MnFe4Ni15 (P4/mmm, #123), copper dopant on an iron site (site 2 of 2), doped with 25% copper by AM05 -> N(E) within ~0.4 eV of EF 0.951 states/eV per atom, spin polarisation in the vicinity of the Fermi level -41.67 %, net spin magnetic moment per cell 20.46 Bohr magnetons, largest on-site spin moment 3.252 Bohr magnetons
HfCoNiSi3 (R3m) by HSE06 -> N(E) within ~0.4 eV of EF 0.275 states/eV per atom
Bi2O2Te (I4/mmm) by AM05 -> N(E) within ~0.4 eV of EF 0.071 states/eV per atom
Pd3Te4 (I4_1/amd, #141), platinum dopant on a palladium site (4-fold site), 1 in every 12 substituted by r2SCAN+rVV10 -> N(E) within ~0.4 eV of EF 0.524 states/eV per atom
Ag2RhBr6 (P-31m), neutral Br vacancy, 27-atom cell by rVV10 -> N(E) within ~0.4 eV of EF 0.730 states/eV per atom
SnGeSi (P-3m1, #164) by HSE06 -> N(E) within ~0.4 eV of EF 0.167 states/eV per atom
Ni8Au (I4/mmm, #139), palladium dopant on a nickel site (next to 2 Au and 10 Ni), doped with 12.5% palladium by PBEsol+SOC -> N(E) within ~0.4 eV of EF 1.515 states/eV per atom, net spin magnetic moment per cell 4.62 Bohr magnetons, largest on-site spin moment 0.653 Bohr magnetons, maximum absolute local orbital moment 0.057 Bohr magnetons
NbZn2Ga (P4/mmm, #123), neutral vacancy on the gallium sublattice, cell size N_atoms = 32 by HSE06 -> N(E) within ~0.4 eV of EF 0.230 states/eV per atom